DFT results

* Fe2CuO2F4 [P42/mnm]: r²SCAN+U density 4.78 g/cm³, E_compound − E_competing phases 55 meV atom⁻¹